Calculated properties

Calculations on YAgS2 in R-3m, #166 with PBEsol yield a bulk modulus of 78 GPa.
With SevenNet-l3i5 (machine-learned potential), we obtain for InAuSe2 in P3m1, #156 a bulk modulus of 35 GPa.
Measurements on LaB6 (Pm-3m) find a bulk modulus of 163.2 GPa (single crystal, 300 K, derived from measured elastic constants, sound velocity). With LDA, we obtain for LaB6 in Pm-3m, #221 a bulk modulus of 188 GPa.
In experiments on AlP (F-43m), the bulk modulus is 95 GPa. With GFN1-xTB (tight binding), we obtain for AlP in Pa-3, #205 a bulk modulus of 66 GPa.
With SevenNet-0 (machine-learned potential), we obtain for NiCoF4 in Cmmm, #65 a bulk modulus of 92 GPa.
With PET-OMat-S (machine-learned potential), we obtain for Ni2RuFe2 in I4mm, #107 a bulk modulus of 177 GPa.
With PET-OMAD-S (machine-learned potential), we obtain for Ag2I3 in R-3c, #167 a bulk modulus of 35 GPa.
Calculations on MoZrN2 in P-6m2, #187 with PET-OMAD-S (machine-learned potential) yield a bulk modulus of 233 GPa.
With PBEsol, we obtain for AlLa3Ge in Pm-3m, #221 a bulk modulus of 43 GPa.
Calculations on ScBa2SbO6 in P4/mmm, #123 with PBEsol yield a bulk modulus of 142 GPa.
Calculations on Hg3SeTe2 in P3m1, #156 (same cell size and shape as Cd3SeTe2) with PET-OMAD-S (machine-learned potential) yield a bulk modulus of 46 GPa.
Calculations on CrAsO4 in Cmcm, #63 with SevenNet-0 (machine-learned potential) (remark: not the ground state) yield a bulk modulus of 89 GPa.
Calculations on NiCoFeSi6 in Imm2, #44 with SevenNet-l3i5 (machine-learned potential) yield a bulk modulus of 180 GPa.
With MACE-MPA-0 (machine-learned potential), we obtain for cubic perovskite PbSnO3 in Pm-3m a bulk modulus of 148 GPa.
Calculations on ordered Hf0.75Zr0.25S1.5Se0.5 in Cm, #8 with MACE-MPA-0+D3(BJ) (machine-learned potential) yield a bulk modulus of 39 GPa.
With PET-OMat-S (machine-learned potential), we obtain for MgNiS2 in Fd-3m a bulk modulus of 81 GPa.
Calculations on ordered Sn0.375Si0.625 in P3m1, #156 with GFN1-xTB (tight binding) yield a bulk modulus of 66 GPa.
Calculations on Ga2Ni2TaSc in Pmc2_1, #26 with MACE-MPA-0 (machine-learned potential) yield a bulk modulus of 137 GPa.
As measured, HfGeO4 (I41/a) has a bulk modulus of 242 GPa. With MACE-MPA-0 (machine-learned potential), we obtain for HfGeO4 in P-42_1m, #113 a bulk modulus of 187 GPa.
As measured, BAs (cubic, F-43m) has a bulk modulus of 148 GPa. With rev-vdW-DF2, we obtain for BAs in P6_3/mmc, #194 a bulk modulus of 60 GPa.
With PET-OMat-S (machine-learned potential), we obtain for L12 PtFe3 in Pm-3m a bulk modulus of 133 GPa.
Calculations on ordered Ge0.5Sn0.5O2 in Cmmm, #65 with MACE-MPA-0 (machine-learned potential) yield a bulk modulus of 190 GPa.
Calculations on Al2GaAs3 in I-4m2, #119 with GFN1-xTB (tight binding) yield a bulk modulus of 63 GPa.
With MACE-MPA-0 (machine-learned potential), we obtain for Li2H6SeSO10 in P1, #1 a bulk modulus of 20 GPa.